Formula; System; Theory; Remark; Result
BSG oxide with a 4:15 B-to-Si atomic ratio (simulation cell Si30B8O72); reaction Si-O + NH3 → Si-NH2 + H-O of one molecule with one Si-O bond, at the top of the reaction barrier for one typical 1.61 Å bond, first shell of attacked Si: 4 O, of departing O: 2 Si, starting angle at O 153°; r²SCAN+rVV10; the glass is a bond-switching model; "imaginary frequency (rest of the glass fixed) 480 1/cm; d(Si–O) between the attacked and leaving atoms 2.37 Å; Si···N separation of the attacked centre and the guest molecule's N 1.82 Å; separation of the migrating hydrogen from the molecule-derived nitrogen 1.25 Å; internuclear distance r from the migrating H to the leaving-group O 1.21 Å"
Y2O3 with an amorphous structure; reaction Y-O + NH3 → Y-NH2 + H-O of one molecule with one Y-O bond, at the TS, representative 2.44 Å Y–O bond, attacked Y with 6 O neighbours, leaving O with 4 Y neighbours at 100°, 106°, 142° to the bond; r²SCAN+rVV10; "a learned potential made the glass; other bonds change too; the attacked bond doesn't fully break"; "imaginary frequency (rest of the glass fixed) 1064 1/cm; d(Y–O) between the attacked and leaving atoms 2.69 Å; Y···N separation of the attacked centre and the guest molecule's N 2.48 Å; separation of the migrating hydrogen from the molecule-derived nitrogen 1.30 Å; internuclear distance r from the migrating H to the leaving-group O 1.24 Å"
amorphous La2Si2O7; reaction La-O + H2 → La-H + H-O of one molecule with one La-O bond, at one 2.36 Å bond picked for a low transition state and for a low product, with the attacked La bonded to 7 O, and the leaving O to 3 La at angles of 109° and 110° to the bond, at the transition state; r²SCAN+rVV10; "a learned potential made the glass; the attacked bond doesn't fully break"; "imaginary frequency (rest of the glass fixed) 758 1/cm; d(La–O) between the attacked and leaving atoms 2.54 Å; internuclear distance r between the target lanthanum and the molecule's hydrogen atom that attacks it 2.56 Å; internuclear distance r between the attacking and transferred H atoms of the molecule 0.99 Å; internuclear distance r from the migrating H to the leaving-group O 1.28 Å"
ZnSnO3 with an amorphous structure; reaction Zn-O + NH3 → Zn-NH2 + H-O of one molecule with one Zn-O bond, transition state, typical 2.09 Å bond, attacked Zn [4 O], leaving O [2 Sn, 1 Zn, 95° and 140° to the bond]; r²SCAN+rVV10; "a learned potential made the glass; other bonds change too"; "imaginary frequency (rest of the glass fixed) 518 1/cm; d(Zn–O) between the attacked and leaving atoms 3.07 Å; Zn···N separation of the attacked centre and the guest molecule's N 2.00 Å; separation of the migrating hydrogen from the molecule-derived nitrogen 1.41 Å; internuclear distance r from the migrating H to the leaving-group O 1.14 Å"
Si52N56H16 supercell representing Si-rich amorphous SiN:H with 13 at% H; reaction Si-Si + H2 → Si-H + H-Si of one molecule with one Si-Si bond, at one 2.6 Å bond picked for a low transition state, with the attacked Si bonded to 2 N and 2 Si, and the leaving Si to 1 N and 3 Si at angles of 109°, 112° and 126° to the bond, at the transition state; r²SCAN+rVV10; "the glass is a bond-switching model; other bonds change too"; "imaginary frequency (rest of the glass fixed) 1147 1/cm; Si(attacked)–Si(leaving) distance 2.92 Å; internuclear distance r between the target silicon and the molecule's hydrogen atom that attacks it 1.72 Å; internuclear distance r between the attacking and transferred H atoms of the molecule 1.04 Å; internuclear distance r from the migrating H to the leaving-group Si 1.94 Å"
Na2Si2O5 with an amorphous structure; reaction Na-O + NH3 → Na-NH2 + H-O of one molecule with one Na-O bond, transition state, typical 2.33 Å bond, attacked Na [5 O], leaving O [1 Si, 3 Na, 94°, 101° and 113° to the bond]; r²SCAN+rVV10; "a learned potential made the glass; other bonds change too; the attacked bond doesn't fully break"; "imaginary frequency (rest of the glass fixed) 269 1/cm; d(Na–O) between the attacked and leaving atoms 2.55 Å; Na···N separation of the attacked centre and the guest molecule's N 2.25 Å; separation of the migrating hydrogen from the molecule-derived nitrogen 2.57 Å; internuclear distance r from the migrating H to the leaving-group O 0.98 Å"
HfSiO4 with an amorphous structure; reaction Hf-O + H2S → Hf-SH + H-O of one molecule with one Hf-O bond, for one 2.02 Å Hf–O linkage taken as typical, its attacked Hf having 6 bonds to O and its outgoing O bridging 3 Hf at 113° and 147° to the linkage, computed at the transition state; r²SCAN+rVV10; "a learned potential made the glass; other bonds change too; the attacked bond doesn't fully break"; "imaginary frequency (rest of the glass fixed) 434 1/cm; d(Hf–O) between the attacked and leaving atoms 2.35 Å; Hf···S separation of the attacked centre and the guest molecule's S 2.73 Å; separation of the migrating hydrogen from the molecule-derived sulfur 1.41 Å; internuclear distance r from the migrating H to the leaving-group O 1.46 Å"